According to r2SCAN+rVV10, Rb2MgCl4 (space group I4/mmm) has a density of 2.84 g/cm³, an energy above competing phases of -3 meV/atom and a cohesive energy of 3.56 eV/atom.
At the r2SCAN meta-GGA level, strontium selenite (space group Pnma) shows a magnetic moment of 0.00 μB/atom.
At the r2SCAN meta-GGA level, NdMg12 (space group I4/mmm) shows a density of 2.33 g/cm³, an energy above competing phases of -2 meV/atom and a states at Fermi level of 0.36 per eV per atom.
According to r2SCAN meta-GGA, W64O (space group I-4m2) (no spin) has a formation energy of 0.01 eV/atom.
According to r2SCAN+rVV10, iridium ditelluride (space group P-3m1) has an exfoliation energy of 47.7 meV/Å².
At the r2SCAN meta-GGA level, the TmCuPb(10-12) surface (space group P6_3mc) shows a surface energy of 1.15 J/m2.
At the r2SCAN meta-GGA level, MgHf3N4 (space group Pm-3m) shows a density of 11.36 g/cm³, an energy above competing phases of -18 meV/atom, a cohesive energy of 6.87 eV/atom and a states at Fermi level of 0.14 per eV per atom.
According to HSE06+D3, Y12In11AlS36 (space group Pm) has a volume of 25.9 Å³/atom.